Formula; Symmetry; System; Theory; Remark; Result
FeGe₂RhSr₂; P4̄m2; lattice fixed to that of Sr₂RhFeSi₂; GGA-PBEsol; -; "density of states within about 0.2 eV of the Fermi energy 0.810 states/eV per atom; spin polarisation of the electronic states near the Fermi level -36.70 %; maximum site-projected spin moment 1.054 μB"
Ge₂SnTe₄; C2/m; ε_biax = -1.6% in the (001) plane; MS-B86bl; -; density of states within about 0.2 eV of the Fermi energy 0.394 states/eV per atom
Au₅Ti₃; P4/mmm; shear strain of +2.25% between the [001] and [100] directions; mBEEF; -; "density of states within about 0.2 eV of the Fermi energy 0.593 states/eV per atom; spin polarisation of the electronic states near the Fermi level 28.93 %; maximum site-projected spin moment 0.807 μB"
ErISe; Pmmn; ε_biax = -0.5% in the (001) plane; rVV10; not the ground state; "density of states within about 0.2 eV of the Fermi energy 1.601 states/eV per atom; spin polarisation of the electronic states near the Fermi level -82.40 %; maximum site-projected spin moment 2.766 μB; E(ε) − E(0) 0.239 meV atom⁻¹; avg. in-plane stress (+ = tension) -0.336 GPa"